## Th2SiAs (P4/mmm)
r²SCAN results
density: 8.56 g/cm^3
formation energy ΔE_cp relative to the most competing phases: -10 meV/atom
energy of cohesion: 6.05 eV per atom
total DOS at the Fermi energy: 0.43 per eV per atom